{"formula": "Ta4AlC3", "sg": "P63/mmc", "case": "Ge substituting for C (site 1 of 2), 4.17% Ge", "xc": "DFT-PBEsol", "density of states within about 0.4 eV of the Fermi level [states/eV per atom]": 0.309}
{"formula": "CsCl-type AlPd", "xc": "r2SCAN+rVV10", "density of states within about 0.4 eV of the Fermi level [states/eV per atom]": 0.322}
{"formula": "TaY4N5", "sg": "I4", "case": "As_N (6-fold site), sublattice concentration 1/20", "xc": "SCAN+rVV10", "density of states within about 0.4 eV of the Fermi level [states/eV per atom]": 0.233}
{"formula": "Ru2PtCuAl2", "sg": "Cmmm", "xc": "DFT-r2SCAN", "density of states within about 0.4 eV of the Fermi level [states/eV per atom]": 0.747}
{"formula": "Zn2CuPd3", "sg": "P4/mmm", "case": "neutral V_Cu, 24-atom host supercell", "xc": "DFT (LDA)", "density of states within about 0.4 eV of the Fermi level [states/eV per atom]": 0.282}
{"formula": "Ca11LaAg8Ga4", "sg": "I4/mmm", "xc": "DFT-r2SCAN", "density of states within about 0.4 eV of the Fermi level [states/eV per atom]": 0.630}
{"formula": "Zn6CuRh", "sg": "Pmm2", "xc": "DFT-r2SCAN", "density of states within about 0.4 eV of the Fermi level [states/eV per atom]": 0.282}
{"formula": "AlAg3", "sg": "C2/m", "case": "Cd_Al, sublattice concentration 1/8", "xc": "DFT-HSE06", "density of states within about 0.4 eV of the Fermi level [states/eV per atom]": 0.242}
{"formula": "CoNi2Cu2Al5", "sg": "P4mm", "case": "Zn substituting for Al (next to 6 Al, 4 Co and 4 Cu), 1 in 20", "xc": "DFT-PBEsol", "density of states within about 0.4 eV of the Fermi level [states/eV per atom]": 0.361, "spin polarisation near the Fermi level [%]": 3.20, "largest spin moment on one atom [μB]": 0.396}
{"formula": "BiMo6Se8", "sg": "R-3", "case": "neutral V_Se (3-fold site), 30-atom host supercell", "xc": "r2SCAN+SOC", "density of states within about 0.4 eV of the Fermi level [states/eV per atom]": 0.474}
{"formula": "TiZr5N6", "sg": "P-3m1", "xc": "DFT-HSE06", "density of states within about 0.4 eV of the Fermi level [states/eV per atom]": 0.279}
{"formula": "TaSe2", "sg": "P-6m2", "case": "As substituting for Se (site 3 of 4), 1 in 24", "xc": "HISS", "density of states within about 0.4 eV of the Fermi level [states/eV per atom]": 0.525}
{"formula": "Ni4HfMg3", "sg": "P4/mmm", "case": "neutral V_Mg (next to 1 Hf, 5 Mg and 8 Ni), 32-atom host supercell", "xc": "DFT-r2SCAN", "density of states within about 0.4 eV of the Fermi level [states/eV per atom]": 0.587}
{"formula": "ordered Mg0.875Zn0.125", "sg": "P-6m2", "case": "neutral Mg_Zn, 48-atom host supercell", "xc": "DFT (LDA)", "remark": "doubtful", "density of states within about 0.4 eV of the Fermi level [states/eV per atom]": 0.344}
{"formula": "Ga2NiBa", "sg": "Cmcm", "case": "Cu_Ni, sublattice concentration 1/8", "xc": "DFT-HSE06", "density of states within about 0.4 eV of the Fermi level [states/eV per atom]": 0.427}
{"formula": "Ge9C", "sg": "Cm", "case": "neutral H interstitial, 30-atom cell", "xc": "DFT-r2SCAN", "density of states within about 0.4 eV of the Fermi level [states/eV per atom]": 0.110}
{"formula": "IrBa", "sg": "P6_3/mmc", "xc": "r2SCAN+SOC", "density of states within about 0.4 eV of the Fermi level [states/eV per atom]": 1.133}
{"formula": "TlWOBr4", "sg": "C2/m", "xc": "DFT-r2SCAN", "density of states within about 0.4 eV of the Fermi level [states/eV per atom]": 0.569}
{"formula": "Al2EuGe2", "sg": "P-3m1", "xc": "DFT-r2SCAN", "density of states within about 0.4 eV of the Fermi level [states/eV per atom]": 1.254, "spin polarisation near the Fermi level [%]": 92.19, "largest spin moment on one atom [μB]": 6.472}
{"formula": "Nb8N", "sg": "P42/mnm", "case": "Ta substituting for Nb (14-fold site), 1 in 32", "xc": "AM05", "density of states within about 0.4 eV of the Fermi level [states/eV per atom]": 0.905}
{"formula": "BaMgCuAs2", "sg": "I-4m2", "case": "Ca substituting for Mg, 1 in 5", "xc": "BEEF-vdW", "density of states within about 0.4 eV of the Fermi level [states/eV per atom]": 0.488}
{"formula": "Rh6LaGe4", "sg": "P-6m2", "case": "Si_Ge (9-fold site), x_Si = 8.33%", "xc": "optB88-vdW", "density of states within about 0.4 eV of the Fermi level [states/eV per atom]": 0.417}
{"formula": "Al4PdPt3Sr2", "sg": "P-4m2", "case": "neutral V_Sr, 30-atom host supercell", "xc": "rSCAN", "density of states within about 0.4 eV of the Fermi level [states/eV per atom]": 0.440}
{"formula": "Pt3Nb", "sg": "Pmmn", "case": "Pd_Pt (site 2 of 2), sublattice concentration 1/24", "xc": "DFT-r2SCAN", "density of states within about 0.4 eV of the Fermi level [states/eV per atom]": 0.554}